DFT results

At the GFN1-xTB (tight binding) level, BGa₂In₃N₆ in No. 156 shows a volume of 14 Å^3/atom.